Calculated properties

1. Ga3Ti2Zn in Cmmm: DFT-r2SCAN mass per unit volume 6.75 g cm⁻³, energy above the lowest-energy combination of other phases -4 meV/atom, cohesive energy 3.68 eV/atom, Fermi-level density of states 0.42 per eV per atom